Calculated properties

Rb13Fe17O32 [I-4] | hybrid DFT (HSE06) (remark: the magnetic order is undecided) | magnetization M 0.08 μB/atom
Mn2Au3 [I4/mmm] | r2SCAN+rVV10 | magnetization M 0.00 μB/atom
1T-hafnium(IV) selenide [P-3m1] | r2SCAN+rVV10 | magnetization M 0.00 μB/atom
MgScSbO5 [P42/mmc] | r2SCAN+rVV10 | magnetization M 0.00 μB/atom
CaCO3·5H2O [Cc] | r2SCAN+rVV10 | magnetization M 0.00 μB/atom
V2Mo2C3 [C2/m] | DFT (r2SCAN) | magnetization M 0.00 μB/atom
L12 scandium trialuminide | DFT (PBEsol) | magnetization M 0.00 μB/atom
Cu20Fe2O13 [C2] | r2SCAN+U | magnetization M 0.00 μB/atom
Y2Sc2ZrP3 [C2221] | r2SCAN+rVV10 | magnetization M 0.00 μB/atom
BaSnRuO5 [R-3m] | DFT (r2SCAN) (remark: the magnetic order is undecided) | magnetization M 0.00 μB/atom
Ni2FeCrO5 [C2/m] | r2SCAN+U | magnetization M 0.00 μB/atom
Eu3Hf3Sb4 [Pmma] | DFT (r2SCAN) (remark: the magnetic order is undecided) | magnetization M 0.00 μB/atom